DFT results

the bcc W Σ11 (332)[1-10] symmetric tilt grain boundary containing B (solute coverage of one atom per 0.94 nm²) was studied in DFT (r2SCAN) (remark: only its sign was checked against measurements), where its Rice-Wang change in work of separation per solute atom, solute at its most stable site on either fracture surface (negative if embrittling) equals 0.40 eV and its change in work of separation per unit area (solute at its most stable site on either fracture surface) equals 0.07 J/m2. Within r2SCAN-D4//ωB97X-D3(BJ), the reactant complex of the gas-phase protolysis Al(OH)2Cl + H2O → Al(OH)3 + HCl (singlet) (remark: not checked against measurements) is found to have a relative enthalpy at 298 K (vs. separated reactants) of -100.1 kJ/mol. The band of the symmetric C-H stretch of CH3 bonded to Si (3 modes per cell) at the reacting site before the step O-SiMe3* + BCl3 → O-BCl2* + SiMe3Cl (earlier: SiMe3(NMe2) binds at O-H and loses NMe2 as HNMe2) on α-cristobalite SiO2(101) with 4.9 single silanols per nm² (1.6 nm² cell) was studied in DFT (PBEsol), where its mean internuclear distance r of the bonds taking part in the stretch equals 1.104 Å. A surface Hf atom (bonded to 6 O, and to F of the adsorbate; 1.2 Å below the adsorbate-free surface's top heavy atom) beside intact adsorbed hexafluorobutadiene on clean (-111) face of HfO2 in the monoclinic phase (surface concentration Γ = 0.76 nm⁻²) was studied in PBEsol ΔSCF on r2SCAN+rVV10 geometries (remark: its lab check passed, but had no case like this; its calibration, in a metal, may not carry over; at best metastable, as a reacted form is lower; less sure for a transition metal in a compound), where its Hf 4f7/2 binding energy (referenced to the vacuum level of the adsorbate-free surface, calibrated to one measured line) equals 21.54 eV.